wurtzite AlN with Ga on 16.7% of the cation sites and Y on 16.7% of the cation sites, stress-free, one quasi-random Al32Ga8Y8N48 cell, uniform polarization reversal through the layered hexagonal structure by HSE06 on r²SCAN+rVV10 geometries (remark: not checked against measurements) -> ferroelectric switching energy barrier 257.0 meV per formula unit